Calculated properties

According to DFT-r2SCAN, hexagonal BaGaSn (P-6m2, No. 187) has a first-neighbor distance r(Ga–Sn) of 2.66 angstrom and a first-neighbor distance r(Ba–Ga) of 3.71 angstrom.

At the r2SCAN+rVV10 level, FrMgSb (P4/nmm) shows a francium electric field gradient (V_zz) of 0.78 ×10²¹ V/m², a Fr-site field-gradient asymmetry parameter of 0.00, a magnesium electric field gradient (V_zz) of 0.38 ×10²¹ V/m², a Mg-site field-gradient asymmetry parameter of 0.00, a modulus of the magnesium nuclear quadrupole coupling e²Qq/h of 1.84 MHz and a max. NQR freq. (Mg) of 0.552 MHz.

According to r2SCAN+rVV10, monoclinic Rb3Ac2NpSe6 (C2/m, No. 12) has a Np atomic magnetic moment μ(Np) of 3.78 Bohr magnetons.

At the DFT-r2SCAN level, Ba2BiCu2S5 (C2/m) shows a Ba 5d partial density of states at the Fermi level per eV per Ba atom of 0.081, a Bi 6s partial density of states at the Fermi level per eV per Bi atom of 0.021, a Bi 6p partial density of states at the Fermi level per eV per Bi atom of 0.007, a Cu 3d partial density of states at the Fermi level per eV per Cu atom of 0.85 and a S 3p partial density of states at the Fermi level per eV per S atom of 0.49.

According to r2SCAN+rVV10, triclinic Li2CaNpBr8 (P-1, No. 2) has a formation enthalpy of -1.8 eV per atom.

According to DFT-r2SCAN, trigonal Ag2Sc2ZrS6 (P-31m, No. 162) has a bulk modulus B_0 of 66 GPa.

According to DFT-r2SCAN, hexagonal Sr3Si5 (P-62m, No. 189) has a Sr 4d partial density of states at the Fermi level per eV per Sr atom of 0.43 and a Si 3p partial density of states at the Fermi level per eV per Si atom of 0.25.

At the DFT-r2SCAN level, orthorhombic LaPtCuGa5 (Imm2, No. 44) shows a 5d-projected electron count per La site in the occupied bands of 2.1, an occupied La 5d band centre relative to E_F of -2.75 eV, a 4f-projected electron count per La site in the occupied bands of 0.2, an occupied La 4f band centre relative to E_F of -1.55 eV, a 5d-projected electron count per Pt site in the occupied bands of 8.9 and an occupied Pt 5d band centre relative to E_F of -4.24 eV.

At the r2SCAN+U shifted to the HSE06 gap level, monoclinic RbFeP2O7 (P2_1/c, No. 14) shows a real part of the refractive index at 589 nm with the electric field 17° off the a axis of 1.68, a n (E ∥ b, λ = 589 nm) of 1.72 and a refractive index at 33° from [001] at a wavelength of 589 nm of 1.72.

According to DFT-r2SCAN, rhombohedral Sr3Pd7Zn2 (R-3m, No. 166) (remark: metallic, and in good metals electrons carry most of the heat) has a ratio of bulk modulus to shear modulus of 2.49, a P-wave velocity V_P of 4.22 km s⁻¹, a transverse sound velocity of 2.16 km s⁻¹, an average speed of sound of 2.42 km s⁻¹, a Debye temperature θ_D of 268 K and a minimum lattice contribution to the thermal conductivity of 0.66 W/m·K.

At the DFT-r2SCAN level, orthorhombic Ca3Mg4Pd4 (Immm, No. 71) shows a ρλ figure of merit along the worst transport axis of 24.2 ×10⁻¹⁶ Ω m².

According to r2SCAN+rVV10, TiTa2Te4Se2 (P3m1) has an average volume per atom of 27 Å^3/atom.